According to DFT-r2SCAN, the Ti-Ga compound Ti3Ga in No. 139 has a field gradient Vzz (Ga) of 1.24 ×10²¹ V/m², a field gradient's asymmetry (Ga) of 0.10, a quadrupole coupling size (Ga) of 5.13 MHz and a highest NQR line (Ga) of 2.57 MHz.